First-principles data

Task: estimate the r2SCAN+rVV10 result for BaCoGe (Cmme).
Answer: layer spacing in the crystal 9.85 Å and shortest contact between layers 5.10 Å

Task: estimate the r2SCAN+rVV10 result for C13H11NNiO6 (P-1).
Answer: layer spacing in the crystal 5.83 Å and shortest contact between layers 1.67 Å

Task: estimate the r2SCAN+rVV10 result for GaGeTe3 (Cmc2_1).
Answer: layer spacing in the crystal 10.61 Å and shortest contact between layers 3.95 Å

Task: estimate the r2SCAN+rVV10 result for C16H16CdN6O8 (P-1).
Answer: layer spacing in the crystal 5.47 Å and shortest contact between layers 2.24 Å